Calculated properties

Mg3SeTe2 (P3m1) | DFT-PBE | lowest zone-center optical phonon frequency (negative if imaginary): 35.44 cm^-1 | relative permittivity ε_r (electronic contribution, averaged over directions): 5.288 | directionally averaged long-wavelength refractive index: 2.300
CdZn3S3Se (P3m1), +4.5% biaxial strain in the (0001) plane, other dimensions held | Stillinger-Weber (force field) | lowest zone-center optical phonon frequency (negative if imaginary): 48.87 cm^-1
Rb2Mg2SbBi (P4mm) | DFT-PBE | lowest zone-center optical phonon frequency (negative if imaginary): 55.24 cm^-1
marcasite-type NiSb2, ε_biax = +0.8% in the (010) plane | DFT-r2SCAN | lowest zone-center optical phonon frequency (negative if imaginary): 86.69 cm^-1
rhombohedral Sb (R-3m), +4.5% shear strain between [0001] and [1-100] | PET-OMat-S (machine-learned potential) | lowest zone-center optical phonon frequency (negative if imaginary): 106.0 cm^-1
O5Ta2 (Pmmn) | DFT-PBEsol | lowest zone-center optical phonon frequency (negative if imaginary): 14.95 cm^-1 | relative permittivity ε_r (electronic contribution, averaged over directions): 5.491 | directionally averaged long-wavelength refractive index: 2.343 [experiment: O5Ta2 (phase not stated): electronic permittivity 4.84 (refractive index squared), refractive index 2.24 (single crystal, at 514.5 nm)]
MoRu (P-6m2), at 2.5 GPa | rev-vdW-DF2 | lowest zone-center optical phonon frequency (negative if imaginary): 135.6 cm^-1
rhombohedral BaO3Ti (R3m), ε_biax = +1.2% in the (0001) plane | DFT-PBE | lowest zone-center optical phonon frequency (negative if imaginary): 139.9 cm^-1
Ga3ScO6 (R3) | SevenNet-l3i5 (machine-learned potential) | lowest zone-center optical phonon frequency (negative if imaginary): 145.3 cm^-1
MgAlCH (P4/mmm) | DFT-PBEsol | lowest zone-center optical phonon frequency (negative if imaginary): 193.1 cm^-1
HfSnTe4, 2D slab | PET-MAD-S 1.6 (machine-learned potential) | lowest zone-center optical phonon frequency (negative if imaginary): 39.71 cm^-1
S2TeZn3 (I-4m2), ε_biax = -4.5% in the (001) plane, all other strains zero | Stillinger-Weber (force field) | lowest zone-center optical phonon frequency (negative if imaginary): 93.22 cm^-1